DFT results

C₃H₁₀Cl₅Hg₂N (P-1) by HSE06 → calculated smallest direct band-gap energy Eg,dir 4.25 eV, calculated Eg^SOC 4.14 eV, calculated min. direct gap (incl. SOC) 4.23 eV
PuPt₃ (Pm-3m) by r²SCAN → N(EF) 1.11 per eV per atom
RbMnSbTe₃ (P2₁/m) by HSE06 → calculated bandgap energy 1.53 eV
SrGaSn (P3m1) by r²SCAN → ΔHf -0.60 eV per atom
Co(H₃PO₄)₂(H₂PO₄)₂ (P-1) by r²SCAN+U+rVV10 → C45 -0.5 GPa, C46 -1.3 GPa, C56 1.2 GPa
Ca₂AuAl (P2₁/m) by r²SCAN → unscreened Drude ħω_p 3.92 eV, minimum Drude plasma frequency over polarization directions 2.30 eV, energy of the lowest-lying plasmon 10.03 eV, localised surface plasmon Q factor (−ε1/ε2) for 633 nm light 1.0, fraction of incident sunlight absorbed by an opaque specimen 31 %, fraction of daylight transmitted by a 10-nm-thick film 48 %
lutetium(III) iodide (LuI₃) (R-3) by r²SCAN+rVV10 → ΔHf -1.54 eV per atom; vs expt.: formation enthalpy -548 kJ/mol, or -1.42 eV/atom (298 K)
ThCr2Si2-type KNi2Se2 (I4/mmm) by r²SCAN → hyperbolic bandwidth 0.25 eV, mean interband ε″ (800–2500 nm) 7.3
ScMoO₂ (C2/c) by r²SCAN+U → cell volume per atom 14.0 Å3/atom
Ti3AuO (Cmcm) by r²SCAN → bulk modulus 176 GPa
CsNp(PO₄)₂ (P-3) by r²SCAN+U → VBM offset between the two spin channels 0.25 eV, width of the fully spin-polarized energy window above the CBM 0.72 eV
CaNi3Sn2 (P63/mmc) by r²SCAN → N(EF) 0.49 per eV per atom